First-principles data

ScHO2 (Cmc21), nanosheet, 2-layer; r²SCAN+D3(BJ); calculated band gap 4.91 eV
orthorhombic zinc germanium dinitride; PBEsol; energy of formation -0.32 eV per atom
germanium(IV) nitride (Ge3N4), (0001)-oriented slab, thickness of about 8 Å, with substitution of the outermost N by As; HSE06@PBE; calculated smallest direct gap 2.048 eV
PtPdGeSi (Pmc21), (0 1 0)-oriented surface, film thickness 6.2 Å; vdW-DF-cx (remark: doubtful: it includes the strain energy of another functional's geometry); surface energy 2.08 J/m²
intermetallic MoIr (R-3m); RPBE (remark: doubtful: it includes the strain energy of another functional's geometry); energy of formation -0.09 eV per atom
orpiment (diarsenic trisulfide); r²SCAN+D3(BJ); energy of formation -0.23 eV per atom [observed: formation enthalpy = -85.8 kJ/mol (α, orpiment, 298.15 K)]
intermetallic AuCu3, (111)-oriented slab, slab thickness of about 11 Å; r2SCAN; density of states within about 0.2 eV of the Fermi level 0.355 states/eV per atom
zirconium niobium oxide ZrNbO4 (P-4m2), Ta substituting for Zr, 1 in every 4 substituted; PBEsol; lattice constant a 3.560 Å; lattice constant c 5.032 Å; mean distance from the doped site to its 4 nearest neighbours 1.933 Å; change in volume per atom -0.438 %